When C8H8OS2 (space group P-1) is calculated with r2SCAN+rVV10 shifted to the HSE06 gap, the Abbe number is 4.5.